First-principles data

r²SCAN predicts that the Pt_Zn defect in wurtzite zinc oxide (charge -1, 1 unpaired electron, Pt relaxed off the site) has an on-site force constant of Pt (softest direction) of 6.8 eV/Å², an on-site force constant of Pt (intermediate direction) of 8.4 eV/Å² and an on-site force constant of Pt (stiffest direction) of 21.1 eV/Å².